Computed values

Formula; Symmetry; System; Method; Formation energy E_f [eV]
ordered Sn0.25Ge0.75O2; No. 71; neutral V_{Ge} (site 2 of 2), supercell size: 36 atoms, reference: pure elements; DFT (PBEsol); 11.79
nickel hexathiohypodiphosphate; No. 12; neutral V_{S} (site 1 of 2), supercell size: 30 atoms, reference: pure elements; rev-vdW-DF2; 1.18